DFT results

We ran N12 on the (100) surface of Cs2IrCl4Br2 (I4/mmm) (3.7 Å film) and found that its net moment is 0.11 μB per atom.

When the (11-20) face of Co3Cu5 (R-3m) (3.7 Å film) is calculated with r2SCAN, the net moment is 0.72 μB per atom.

When HfTiVSe6 (Cm) is calculated with rVV10, the net moment is 0.14 μB per atom.

We ran r2SCAN on VFePtPd (I-4m2) (remark: doubtful) and found that its net moment is 0.30 μB per atom.

We ran PBEsol+SOC on V2AgO6 (P-1) and found that its net moment is 0.11 μB per atom.

We ran r2SCANh on Tl2MnBr2Cl4 (I4/mmm) and found that its net moment is 0.33 μB per atom.

We ran HSE06 on the (11-20) surface of NaTl2CrCl6 (P-3m1) (10.3 Å film) and found that its net moment is 0.30 μB per atom.

When FeCoNi6 (Fm-3m) is calculated with rVV10, the net moment is 1.01 μB per atom.

When Nb2Mn3Al (P63/mmc) is calculated with r2SCAN, the net moment is 0.79 μB per atom.

We ran revTPSS on TiAlIr2Co8 (P-4m2) (remark: doubtful) and found that its net moment is 1.10 μB per atom.

We ran HSE06 on the (1 0 0) face of BaMnFeP2 (I-4m2) (7.6 Å film) and found that its net moment is 1.40 μB per atom.

We ran LDA on UAu2Al2 (Cmme) (remark: not the ground state) and found that its net moment is 0.44 μB per atom.

When the (11-20) face of EuAl2Ge2 (P-3m1) (8.4 Å film) is calculated with r2SCAN, the net moment is 1.40 μB per atom.

We ran r2SCAN on Mg3Ni2O6 (I4/mmm) and found that its net moment is 0.18 μB per atom.

We ran r2SCAN on the (1 0 0) face of Co2PtNi8 (C2/m) (18.4 Å film) and found that its net moment is 0.92 μB per atom.

When the (1 1 0) face of Ta2MnFe (P4/mmm) (4.3 Å film) is calculated with PBEsol+SOC, the net moment is 0.26 μB per atom.

We ran LDA on the (1 0 0) face of Pu2Pd2In (P4/mbm) (11.1 Å film) (remark: not the ground state) and found that its net moment is 2.17 μB per atom.

When the (11-20) surface of KLiMnCl6 (P312) (6.2 Å film) is calculated with HSE06, the net moment is 0.33 μB per atom.

We ran HSE06 on the (1 1 0) face of MnCo4Ga5 (P4/mmm) (7.9 Å film) and found that its net moment is 1.01 μB per atom.

We ran HSE06 on the (1 0 0) face of Co3Ni8 (C2/m) (3.8 Å film) and found that its net moment is 1.20 μB per atom.

We ran r2SCAN on the (0 1 0) face of La3Mn2N5 (Immm) (7.5 Å film) (remark: not the ground state) and found that its net moment is 0.53 μB per atom.

When the (1 1 0) face of Ni8Sb (I4/mmm) (10.6 Å film) is calculated with HSE06, the net moment is 0.54 μB per atom.

We ran r2SCAN+rVV10 on the (0 1 0) face of CrPdAs (Pnma) (3.8 Å film) and found that its net moment is 1.25 μB per atom.

We ran r2SCAN on a (010) film of SrNiF4 (about 7 Å thick (on the ordered crystal's own axes), with H for the outermost F) and found that its net moment is 0.33 μB per atom.

When a (100) film of CuNb2O6 (about 11 Å thick (on the ordered crystal's own axes)) is calculated with N12 (remark: not the ground state), the net moment is 0.11 μB per atom.

When the (11-20) face of RbRuF6 (R-3m) (11.7 Å film) is calculated with PBEsol, the net moment is 0.38 μB per atom.

When GdNi2Pd2In (Imm2) is calculated with PBEsol, the net moment is 1.16 μB per atom.

When MgCrO3 (R-3) is calculated with r2SCAN, the net moment is 0.40 μB per atom.

We ran r2SCAN on the (1 0 0) face of Mo2CoNi (I4/mmm) (7.4 Å film) and found that its net moment is 0.26 μB per atom.

When MnPt4Ni4 (I4/mmm) is calculated with r2SCAN, the net moment is 0.87 μB per atom.

We ran HSE06 on a (11-20) film of CoCu2Al (about 8 Å thick, with In for the outermost Al) and found that its net moment is 0.46 μB per atom.

When TiMnRuAl (F-43m) is calculated with MS-B86bl, the net moment is 0.50 μB per atom.